Calculated properties

With LDA, we obtain for the hafnium zirconium nitride Hf$_{2}$ZrN (Immm, orthorhombic) (on the lattice of Hf2TiN) a DOS near E$_{F}$ (about ±0.2 eV) of 0.662 states/eV per atom and a mean Fermi velocity ⟨v$_{F}$⟩ of 3.651 10⁵ m/s.
Calculations on niobium monoxide (NbO) (Pm-3m, cubic) with r2SCAN yield a DOS near E$_{F}$ (about ±0.2 eV) of 0.333 states/eV per atom.
With rVV10, we obtain for SnPtS$_{2}$Se$_{2}$ (P-3m1, trigonal) (-1% biaxial strain in the (0001) plane) a DOS near E$_{F}$ (about ±0.2 eV) of 0.143 states/eV per atom, a strain energy E$_{s}$ of 1.814 meV atom⁻¹ and an avg. in-plane stress (+ = tension) of -1.247 GPa.
With LAK, we obtain for the yttrium rhodium boride YRh$_{2}$B$_{2}$ (Fddd, orthorhombic) a DOS near E$_{F}$ (about ±0.2 eV) of 0.391 states/eV per atom.
Calculations on the lanthanum aluminum antimonide LaAl$_{2}$Sb (P4/mmm, tetragonal) (on the lattice of LaSn2Sb) with r²SCAN+SOC yield a DOS near E$_{F}$ (about ±0.2 eV) of 0.565 states/eV per atom and a mean Fermi velocity ⟨v$_{F}$⟩ of 7.059 10⁵ m/s.
With HISS+SOC, we obtain for the Y-Rh-Ga compound YRh$_{3}$Ga$_{2}$ (P6/mmm, hexagonal) (remark: doubtful) a DOS near E$_{F}$ (about ±0.2 eV) of 0.387 states/eV per atom.
Calculations on the Ta-Pt compound TaPt (P4/nmm, tetragonal) with HSE06 yield a DOS near E$_{F}$ (about ±0.2 eV) of 0.322 states/eV per atom, a mean Fermi velocity ⟨v$_{F}$⟩ of 7.435 10⁵ m/s, a Voigt–Reuss–Hill shear modulus of 107.6 GPa, a polycrystalline Young's modulus (Hill) of 283.0 GPa, a C$_{11}$ of 338.3 GPa and a C$_{12}$ of 244.2 GPa.
With HSE06, we obtain for the Pt-Ga compound Pt$_{5}$Ga (P-62m, hexagonal) a DOS near E$_{F}$ (about ±0.2 eV) of 0.750 states/eV per atom.
With r²SCAN+SOC, we obtain for L12 VPd$_{3}$ (+2.25% uniaxial strain along [111], other dimensions held) (remark: not the ground state) a DOS near E$_{F}$ (about ±0.2 eV) of 1.090 states/eV per atom, a max. atomic spin moment m$_{s}$ of 1.649 μB and a largest single-atom μ$_{orb}$ (magnitude) of 0.025 μB.
Calculations on CaCoRuGe2 (I-4m2) with PBEsol+SOC yield a DOS near E$_{F}$ (about ±0.2 eV) of 0.575 states/eV per atom.
With HSE06, we obtain for the Ti-Cu-Ag compound Ti$_{2}$CuAg$_{3}$ (P-6m2, hexagonal) (-0.75% biaxial strain in the (11-20) plane) a DOS near E$_{F}$ (about ±0.2 eV) of 0.574 states/eV per atom, a strain energy E$_{s}$ of 1.245 meV atom⁻¹ and an avg. in-plane stress (+ = tension) of -1.774 GPa.
Calculations on BeSnGe$_{2}$P$_{4}$ (I-4, tetragonal) with PBEsol yield a DOS near E$_{F}$ (about ±0.2 eV) of 0.508 states/eV per atom.
With r2SCAN, we obtain for the Sr-Ir-Sn compound SrIrSn (P4/nmm, tetragonal) a DOS near E$_{F}$ (about ±0.2 eV) of 0.507 states/eV per atom, a polarization-averaged intraband plasma energy of 3.155 eV, an intraband plasma energy for polarisation parallel to the basal plane of 3.270 eV, an intraband plasma frequency ω$_{p}$ (E ∥ c) of 2.914 eV, a direction-averaged ρλ of 22.22 10⁻¹⁶ Ω m² and a product of resistivity and electron mean free path in the ab plane of 20.29 10⁻¹⁶ Ω m².
Calculations on the lanthanum copper germanide LaCu$_{2}$Ge$_{2}$ (I4/mmm, tetragonal) with HSE06 yield a DOS near E$_{F}$ (about ±0.2 eV) of 0.223 states/eV per atom.
With MS0, we obtain for the Pt-In-Zn compound Pt$_{2}$InZn (Pmmm, orthorhombic) a DOS near E$_{F}$ (about ±0.2 eV) of 0.218 states/eV per atom.
With r2SCAN, we obtain for the niobium tantalum tungsten silicide NbTaW$_{2}$Si$_{2}$ (Fmm2, orthorhombic) (on the lattice of HfTaW2Si2) a DOS near E$_{F}$ (about ±0.2 eV) of 0.719 states/eV per atom, a polarization-averaged intraband plasma energy of 4.194 eV and a direction-averaged ρλ of 11.48 10⁻¹⁶ Ω m².